compound & theory & remark & forward barrier E$_a$,fwd, referenced to the adsorbed reactant [eV] \\
\hline
CCHCHCCCH$_2$CH$_2$CO* fragmentation step giving CCH$_2$CH$_2$CO* + CCHCHC* on an Ru(0001) slab & rev-vdW-DF2 & this method missed its lab check & 0.56 \\
CH$_2$CC(ads) → CHCC(ads) + H(ads) on Si-terminated TaSi$_2$(10-12) & r2SCAN+rVV10//rev-vdW-DF2 & the same calculation in rev-vdW-DF2 missed its lab check & 0.80 \\
the reaction NbCl3* → NbCl2* + Cl* on Si-terminated NbSi2(10-12) & r2SCAN+rVV10//rev-vdW-DF2 & the same calculation in rev-vdW-DF2 missed its lab check; the surface itself rearranges & 0.52 \\
the reaction CH2C* → CHC* + H* on Si-terminated hexagonal MoSi2(10-11) & RPBE//rev-vdW-DF2 & - & 1.57 \\